First-principles data

With DFT-HSE06, we obtain for VCs2F4 (I4/mmm, no. 139) a formation energy from the elements of -3.02 eV/atom. With r2SCAN+D3(BJ), we obtain for Pd2SiGeS8 (P-1, no. 2) a cell volume per atom of 18.8 Å^3/atom. With DFT-r2SCAN, we obtain for rock-salt ZrC (Fm-3m) (+2% uniaxial strain along [111]) a wavenumber of the lowest-lying optical phonon at the Brillouin zone centre (negative if imaginary) of 387.0 cm^-1. Calculations on HfZrTiS6 (Cm) with rev-vdW-DF2 (remark: doubtful: it includes the strain energy of another functional's geometry) yield a formation energy from the elements of -1.68 eV/atom.